{"formula": "RuAl", "sg": "Pm-3m", "case": "(5 -1 1) surface, unreconstructed, vicinal to Al-ended (100), third lowest-energy edge termination in PBEsol at midway chemical potentials, whose least coordinated atom is Al with 7 neighbours, with 1 fewer Al atom per period than the crystal and its terraces would have", "xc": "DFT (PBEsol)", "remark": "not checked against measurements", "specific surface energy (chemical potentials midway between the pure elements' limits) [J m-2]": 2.13}
{"formula": "a free-standing (011) film of 7 cation layers cut from non-polar orthorhombic (Pbcn) Hf0.5Zr0.5O2", "case": "indexed on a 4.9 × 5.7 × 5.2 Å cell, Hf and Zr in alternate planes, bare", "xc": "one-shot HSE06 on r2SCAN+rVV10 orbitals and geometries", "remark": "not checked against measurements", "specific surface energy (mean of both faces) [J m-2]": 1.59, "energy measured from that of the bulk P21/c monoclinic structure [meV per cation]": 625.0, "E_rel of the parent crystal (reference: bulk monoclinic P21/c) [meV per cation]": 82.2}
{"formula": "a free-standing (111) film of 5 cation layers cut from cubic P-43m HfO2", "case": "in-plane lattice relaxed, with areas as cut, bare, held to its symmetry", "xc": "r2SCAN on r2SCAN+rVV10 geometries", "remark": "not checked against measurements; keeps its phase only while its symmetry is held", "specific surface energy (mean of both faces) [J m-2]": 1.08, "energy measured from that of the bulk P21/c monoclinic structure [meV per cation]": 477.2, "abs(E_vac(top face) − E_vac(bottom face)) [eV]": 0.59}
{"formula": "(0001)-cut slab of B4 (wurtzite, P63mc) AlN with 3 cationic layers and vacuum on both sides", "case": "2×2 periodicity, ion pairs adsorbed at 3 per 33 Å², OH⁻ on the positive side and H⁺ on the negative side", "xc": "LDA on r2SCAN+rVV10 geometries", "remark": "not checked against measurements", "specific surface energy (mean of both faces, relative to the crystal and free H2O at 0 K) [J m-2]": -0.26, "ΔE vs. bulk WZ (P63mc) + free H2O at 0 K [meV per cation]": -89.8}
{"formula": "C2/m β-Ga2O3 as a free-standing (-201) film of 6 cation layers", "case": "hkl for a 12.2 × 3.0 × 5.8 Å cell, 2×1 in-plane cell, +1 NH3 per face per 45 Å²", "xc": "PBEsol on r2SCAN+rVV10 geometries", "remark": "not checked against measurements", "specific surface energy (mean of both faces, relative to the crystal and free NH3 at 0 K) [J m-2]": 0.52, "energy relative to the bulk β (C2/m) phase and free NH3 at 0 K [meV per cation]": 122.2, "adsorption energy per NH3 relative to the bare film (negative if favorable) [eV]": -1.093}
{"formula": "Pt2Si (platinum silicide)", "sg": "I4/mmm, no. 139", "case": "(110) face, outer planes as cut: Pt2/Si/Pt2/Si at depths of 0.0/1.4/2.8/4.2 Å, axes: 4.0 × 4.0 × 6.0 Å", "xc": "rev-vdW-DF2", "remark": "not checked against measurements", "specific surface energy (at mid-range chemical potentials) [J m-2]": 2.26, "specific surface energy (Si-poor limit) [J m-2]": 1.91, "specific surface energy (Si-rich limit) [J m-2]": 2.61}
{"formula": "Ni2Si", "sg": "Pnma", "case": "(001) surface, outer planes as cut: Si/Ni/Ni/Si at depths of 0.0/0.4/1.2/1.6 Å, axes: 5.0 × 3.7 × 7.0 Å", "xc": "rev-vdW-DF2", "remark": "not checked against measurements", "specific surface energy (at mid-range chemical potentials) [J m-2]": 2.16, "specific surface energy (Si-poor limit) [J m-2]": 2.34, "specific surface energy (Si-rich limit) [J m-2]": 1.97}
{"formula": "substrate-free ZrO2 film 6 cation layers thick, cut parallel to the (001) plane of the antipolar Pbca crystal", "case": "Miller indices referred to a 10.1 × 5.3 × 5.1 Å cell, clean surface", "xc": "PBEsol in Quantum ESPRESSO on r2SCAN+rVV10 geometries", "remark": "not checked against measurements", "specific surface energy (mean of both faces) [J m-2]": 1.70}
{"formula": "a free-standing (100) film of 6 cation layers cut from rutile (P42/mnm) TiO2", "case": "2×2 cell, with 3 × (O replaced by 2 F) on each face per 54 Å² cell", "xc": "r2SCAN+rVV10", "remark": "not checked against measurements", "specific surface energy (mean of both faces, relative to the crystal and free HF and H2O at 0 K) [J m-2]": -0.28, "formation energy of the F-substituted slab from the clean slab and HF with loss of H2O, per O replaced by 2 F (negative if favourable) [eV]": -1.619, "abs(E_vac(top face) − E_vac(bottom face)) [eV]": 0.01, "ionisation energy change ΔIE from the bare film (bulk band-edge reference, two-face average) [eV]": 0.78}
{"formula": "TiSi (titanium silicide)", "sg": "Pnma, no. 62", "case": "(110) face, outer planes as cut: Ti/Ti/Si/Si at depths of 0.0/0.5/0.9/1.2 Å, axes: 6.5 × 3.6 × 5.0 Å", "xc": "rev-vdW-DF2", "remark": "not checked against measurements", "specific surface energy (at mid-range chemical potentials) [J m-2]": 2.56, "specific surface energy (Si-poor limit) [J m-2]": 2.46, "specific surface energy (Si-rich limit) [J m-2]": 2.65}
{"formula": "Co", "sg": "P63/mmc, no. 194", "case": "(1 1 -2 10) surface plane, unreconstructed (0001) vicinal", "xc": "r2SCAN+rVV10 on rescaled PBEsol geometries", "remark": "not checked against measurements", "specific surface energy [J m-2]": 2.89}
{"formula": "(0001)-cut slab of B4 (wurtzite, P63mc) GaN with 3 cationic layers and vacuum on both sides", "case": "2×2 periodicity, ion pairs adsorbed at 3 per 35 Å², OH⁻ on the positive side and H⁺ on the negative side", "xc": "PBEsol on r2SCAN+rVV10 geometries", "remark": "not checked against measurements", "specific surface energy (mean of both faces, relative to the crystal and free H2O at 0 K) [J m-2]": 0.19, "ΔE vs. bulk WZ (P63mc) + free H2O at 0 K [meV per cation]": 70.8}
{"formula": "freestanding MgO thin film with (100) surfaces and 8 cation layers derived from the Fm-3m rocksalt structure", "case": "2×2 cell, with 1 × (O replaced by 2 Cl) on each face per 35 Å² cell", "xc": "PBEsol on r2SCAN+rVV10 geometries", "remark": "not checked against measurements", "specific surface energy (mean of both faces, relative to the crystal and free HCl and H2O at 0 K) [J m-2]": 0.87, "energy relative to the bulk rock salt (Fm-3m) phase and free HCl and H2O at 0 K [meV per cation]": 119.2, "formation energy of the Cl-substituted slab from the clean slab and HCl with loss of H2O, per O replaced by 2 Cl (negative if favourable) [eV]": -0.282, "abs(E_vac(top face) − E_vac(bottom face)) [eV]": 0.00}
{"formula": "Rh", "sg": "Fm-3m", "case": "(243) surface, unreconstructed, vicinal to (111)", "xc": "DFT (PBEsol)", "remark": "not checked against measurements", "specific surface energy [J m-2]": 2.81}
{"formula": "NiAl", "sg": "Pm-3m", "case": "(320) surface, unreconstructed, vicinal to (110), second lowest-energy edge termination in PBEsol at midway chemical potentials, whose least coordinated atom is Ni with 8 neighbours, with 0.5 fewer Al atoms per period than the crystal and its terraces would have", "xc": "RPBE on rescaled PBEsol geometries", "remark": "not checked against measurements", "specific surface energy (chemical potentials midway between the pure elements' limits) [J m-2]": 1.79}
{"formula": "V-Al compound VAl3", "sg": "I4/mmm, no. 139", "case": "(103) face, outer planes as cut: Al/Al/Al/V at depths of 0.0/0.6/1.1/1.7 Å, axes: 3.8 × 3.8 × 8.3 Å", "xc": "optB88-vdW//rev-vdW-DF2", "remark": "not checked against measurements", "specific surface energy (at mid-range chemical potentials) [J m-2]": 1.61}
{"formula": "NiSi (nickel silicide)", "sg": "Pnma, no. 62", "case": "(102) face, outer planes as cut: Ni/Ni/Si/Ni at depths of 0.0/0.6/1.2/1.3 Å, axes: 5.2 × 3.4 × 5.6 Å", "xc": "rev-vdW-DF2", "remark": "not checked against measurements", "specific surface energy (at mid-range chemical potentials) [J m-2]": 2.28, "specific surface energy (Si-poor limit) [J m-2]": 2.21, "specific surface energy (Si-rich limit) [J m-2]": 2.36}
{"formula": "IrSi (iridium silicide)", "sg": "Pnma, no. 62", "case": "(102) face, outer planes as cut: Si/Ir/Ir/Si at depths of 0.0/0.6/1.1/1.7 Å, axes: 5.6 × 3.3 × 6.3 Å", "xc": "RPBE//rev-vdW-DF2", "remark": "not checked against measurements", "specific surface energy [J m-2]": 2.44}
{"formula": "PtSi (platinum silicide)", "sg": "Pnma, no. 62", "case": "(001) face, outer planes as cut: Si/Si/Pt/Pt at depths of 0.0/1.0/1.7/2.3 Å, axes: 5.7 × 3.6 × 6.0 Å", "xc": "rev-vdW-DF2", "remark": "not checked against measurements", "specific surface energy (at mid-range chemical potentials) [J m-2]": 1.98, "specific surface energy (Si-poor limit) [J m-2]": 2.18, "specific surface energy (Si-rich limit) [J m-2]": 1.77}
{"formula": "isolated Al2O3(100) slab of 6 cation layers built from the θ phase (C2/m)", "case": "hkl for a 11.8 × 2.9 × 5.6 Å cell, 2×1 in-plane cell, +3 HF per face per 33 Å²", "xc": "r2SCAN on r2SCAN+rVV10 geometries", "remark": "not checked against measurements", "specific surface energy (mean of both faces, relative to the crystal and free HF at 0 K) [J m-2]": -0.74, "ΔE vs. bulk α phase (R-3c) + free HF at 0 K [meV per cation]": -70.8, "energy of the crystal that it was cut from relative to the bulk α (corundum, R-3c) phase [meV per cation]": 54.6, "adsorption energy per HF relative to the bare film (negative if favorable) [eV]": -1.042}
{"formula": "Cu", "sg": "Fm-3m, no. 225", "case": "(354) face, unreconstructed (111) vicinal", "xc": "RPBE on rescaled PBEsol geometries", "remark": "not checked against measurements", "specific surface energy [J m-2]": 1.23, "observed": "Cu (Fm-3m): mean surface energy = 1.65 J/m² (solid-vapour)"}
{"formula": "TiSi2", "sg": "Fddd", "case": "(111) surface, outer planes as cut: Si/Si/Si/Si at depths of 0.0/0.9/1.2/2.2 Å, axes: 4.8 × 8.3 × 8.5 Å", "xc": "optB88-vdW//rev-vdW-DF2", "remark": "not checked against measurements; in this method the crystal is unstable against its neighbouring phases", "specific surface energy (at mid-range chemical potentials) [J m-2]": 1.86}
{"formula": "CoSi", "sg": "P213", "case": "(110) surface, outer planes as cut: Si/Si/CoSi/Co at depths of 0.0/0.4/1.0/1.6 Å", "xc": "RPBE//rev-vdW-DF2", "remark": "not checked against measurements", "specific surface energy (at mid-range chemical potentials) [J m-2]": 1.97}
{"formula": "free-standing (110) film of 3 cation layers cut from zinc blende (F-43m) ZnO", "case": "Miller indices referred to a 4.5 × 4.5 × 4.5 Å cell, clean surface", "xc": "r2SCAN on r2SCAN+rVV10 geometries", "remark": "not checked against measurements", "specific surface energy (mean of both faces) [J m-2]": 1.20, "total energy minus that of bulk wurtzite (B4, P63mc) [meV per cation]": 745.3, "energy of the crystal that it was cut from relative to the bulk wurtzite (P63mc) phase [meV per cation]": 17.6, "abs(E_vac(top face) − E_vac(bottom face)) [eV]": 0.00}